First-principles data

1. intermetallic TiNb₃ in No. 123: r2SCAN unit cell dimension a 4.648 angstrom, unit-cell parameter c 3.281 angstrom
2. intermetallic Mg₄PdAg₂ in No. 166: r2SCAN unit cell dimension a 4.572 angstrom, unit-cell parameter c 22.18 angstrom
3. Yb₂ZnS₂Te₂O₁₄ in No. 2: PBEsol unit cell dimension a 5.429 angstrom, cell length b 7.966 angstrom, unit-cell parameter c 8.097 angstrom
4. Cd4S3Te in Cm, P substituting for Te, 1 in 4: r2SCAN unit cell dimension a 15.83 angstrom, cell length b 4.154 angstrom, unit-cell parameter c 7.446 angstrom, average of the 4 shortest interatomic distances from the doping site 2.502 angstrom, relative variation of the volume per atom -2.287 %
5. intermetallic Co₂Ag₃Cu₃ in No. 166, Ni at the Cu position (next to 6 Co and 6 Cu), doped with 16.7% nickel: PBEsol unit cell dimension a 2.661 angstrom, unit-cell parameter c 51.68 angstrom, average of the 12 shortest interatomic distances from the doping site 2.548 angstrom, relative variation of the volume per atom -0.578 %
6. intermetallic TaZn₂Al₅ in No. 12, vanadium at the Ta position, 1 out of 4: r2SCAN unit cell dimension a 5.539 angstrom, cell length b 5.410 angstrom, unit-cell parameter c 8.557 angstrom, average of the 12 shortest interatomic distances from the doping site 2.771 angstrom, relative variation of the volume per atom -1.024 %
7. AlSeI in No. 12, P at the Se position, 1 out of 12: r2SCAN+D3(BJ) unit cell dimension a 15.13 angstrom, cell length b 3.853 angstrom, unit-cell parameter c 7.187 angstrom, average of the 3 shortest interatomic distances from the doping site 2.316 angstrom, relative variation of the volume per atom -0.867 %
8. Hg₆SSe₅ in No. 1: r2SCAN unit cell dimension a 4.335 angstrom, cell length b 7.529 angstrom, unit-cell parameter c 11.49 angstrom
9. MgCu2SnSe4 in P-42m, I substituting for Se, 3.12% I: r2SCAN unit cell dimension a 5.819 angstrom, unit-cell parameter c 5.744 angstrom, average of the 4 shortest interatomic distances from the doping site 2.844 angstrom, relative variation of the volume per atom 1.324 %
10. Ti₆GeSi₂ in No. 157: r2SCAN unit cell dimension a 6.901 angstrom, unit-cell parameter c 3.459 angstrom
11. CrHfCN in No. 123, Si at the C position, 1 out of 8: PBEsol unit cell dimension a 3.192 angstrom, unit-cell parameter c 4.294 angstrom, average of the 6 shortest interatomic distances from the doping site 2.364 angstrom, relative variation of the volume per atom 3.731 %
12. SnSb2Te4 in R-3m, Y substituting for Sb, 1 in 8: r2SCAN+rVV10 unit cell dimension a 4.340 angstrom, unit-cell parameter c 42.31 angstrom, average of the 6 shortest interatomic distances from the doping site 3.086 angstrom, relative variation of the volume per atom 0.867 %
13. Cu₆SnWSe₈ (copper tin tungsten selenide) in No. 216: r2SCAN unit cell dimension a 11.29 angstrom
14. intermetallic Pd₇Cu in No. 225: r2SCAN unit cell dimension a 7.752 angstrom
15. Te₂SeO₇ in No. 31: r2SCAN+D3(BJ) unit cell dimension a 8.608 angstrom, cell length b 7.378 angstrom, unit-cell parameter c 4.792 angstrom, mass per unit volume 4.869 g/cm3, mean distance to the closest neighbouring atom 1.775 angstrom, mean interlayer spacing ⟨d⟩ 7.378 angstrom [measured: density 4.82 g/cm³ (directly measured density, not X-ray)]
16. pyrite-type platinum pernitride, Lu at the Pt position, 1 out of 8: r2SCAN unit cell dimension a 4.902 angstrom, average of the 6 shortest interatomic distances from the doping site 2.244 angstrom, relative variation of the volume per atom 4.665 %